DFT results

As1 Ga1 (F-43m), slip by 1/6[11-2] on the (111) plane, glide set, electron-doped to 10×10²⁰ e⁻/cm³ by LDA on r2SCAN geometries (remark: not checked against measurements) -> unstable stacking fault energy (relaxed only along the normal) 1342 mJ/m², fault energy after the whole slip (relaxed only along the normal) 42.0 mJ/m²
Ru (P63/mmc), slip by 1/3[1-100] on the (0001) plane, stretched by 3% perpendicular to the plane, with the work term for that constant stress included by DFT-r2SCAN (remark: not checked against measurements) -> unstable stacking fault energy (relaxed only along the normal) 802 mJ/m², fraction of the slip at the energy's maximum (relaxed only along the normal) 0.55, greatest restoring stress (relaxed only along the normal) 15.55 GPa, fault energy after the whole slip (relaxed only along the normal) 521 mJ/m²
Al1 P1 (F-43m), slip by 1/2[110] on the (001) plane, interplanar spacing 1.37 Å at the slip plane by LDA on r2SCAN geometries (remark: not checked against measurements) -> unstable stacking fault energy (relaxed only along the normal) 2412 mJ/m²
Be1 Se1 (F-43m), slip by 1/6[11-2] on the (111) plane, glide-set slip by LDA on r2SCAN geometries (remark: not checked against measurements) -> unstable stacking fault energy (relaxed only along the normal) 1115 mJ/m², fault energy after the whole slip (relaxed only along the normal) 28.3 mJ/m²
In1 P1 (F-43m), slip by 1/2[1-10] on the (111) plane, shuffle set, 3% compressive strain normal to the slip plane, including work against the constant normal stress by PBEsol on r2SCAN geometries (remark: not checked against measurements) -> unstable stacking fault energy (relaxed only along the normal) 878 mJ/m²
NiGe (Pnma), slip by [100] on (010), between atomic planes 1.72 Å apart, axes b < a < c by PBEsol on r2SCAN geometries (remark: not checked against measurements) -> unstable stacking fault energy (relaxed only along the normal) 1737 mJ/m²
Ru1 Ti1 (Pm-3m), slip by 1/2[1-11] on the (110) plane by LDA on r2SCAN geometries (remark: not checked against measurements) -> unstable stacking fault energy (also relaxed sideways) 1665 mJ/m²
As1 B1 (F-43m), slip by 1/2[1-10] on the (111) plane, on the shuffle plane, slip plane compressed equibiaxially by 2% by HSE06 on r2SCAN geometries (remark: not checked against measurements) -> unstable stacking fault energy (relaxed only along the normal) 3387 mJ/m²